Crystal	Case	Method	Remark	Static permittivity perpendicular to c (at fixed strain)	Static permittivity along c (at fixed strain)
wurtzite Al0.75Sc0.25N doped with 16.7% Y on the cation sites	(0001) film, biaxial strain ε = -1%, one quasi-random cation arrangement in an Al28Sc12Y8N48 cell	LDA	not checked against measurements	10.61	14.42